{"formula": "single-layer MoS2 channel with an amorphous Ga0.5Si0.5O1.07N0.46 dielectric", "xc": "dielectric-dependent PBE0", "remark": "a learned potential made the glass; this method failed its lab check", "calculated insulator band gap [eV]": 5.294}